First-principles data

trigonal Hf$_{5}$NbN$_{6}$ (space group P-3m1) (+0.5% biaxial strain in the (0001) plane) was studied in PBE, where its density of electronic states g(E) within roughly 0.4 eV on either side of the Fermi level equals 0.327 states/eV per atom, its E$_{strained}$ − E$_{unstrained}$ equals 0.764 meV/atom and its mean in-plane stress σ$_{∥}$ (positive = tensile) equals 2.324 GPa. Within LDA, monoclinic Li$_{5}$NaCl$_{6}$ (space group C2/m) (remark: doubtful) is found to have a directionally averaged hole effective mass (harmonic mean) of 1.132 mₑ. Within SCAN, RbLaAu4O8 (space group I-4) is found to have a calculated VBM–CBM gap of 2.00 eV. Measurements on unstrained AlAs (zincblende, F-43m) find a static permittivity of 10.1 (298 K). wurtzite aluminium arsenide (space group P6$_{3}$mc) (-3% biaxial strain in the (0001) plane) was studied in PBEsol, where its static k value equals 11.3. In experiments on SrNbO3 (Pm-3m), a = 4.023 Å (cubic perovskite). cubic perovskite SrNbO$_{3}$ (space group Pm-3m) was studied in PBE, where its volumetric mass density equals 5.665 g/cm^3, its mean distance to the closest neighbouring atom equals 2.199 angstrom, its a equals 4.061 angstrom and its average nearest-neighbor distance at the 6-coordinate Nb site equals 2.031 angstrom. tetragonal PbTi$_{2}$SnSe$_{6}$ (space group P4/mmm) was studied in PBE, where its ΔH$_{f}$ equals -0.54 eV/atom. Within PBEsol, TiNbSi2 (space group Pmm2) is found to have a density of electronic states g(E) within roughly 0.2 eV on either side of the Fermi level of 0.582 states/eV per atom and a Fermi-surface average of v$_{F}$ of 4.601 10⁵ m/s. Within SevenNet-l3i5 (machine-learned potential), Ni2Cu3 (space group R-3m) is found to have a cell volume per atom of 11.4 Å³ per atom.